Compound; Space group; Method; Partial DOS of Bi 6s states at EF per eV and Bi atom; Partial DOS of Bi 6p states at EF per eV and Bi atom; Partial DOS of Sn 5s states at EF per eV and Sn atom; Partial DOS of Sn 5p states at EF per eV and Sn atom; Partial DOS of Se 4p states at EF per eV and Se atom
BiSn₅Se₇; Cmcm; r2SCAN+rVV10; 0.009; 0.22; 0.25; 0.11; 0.36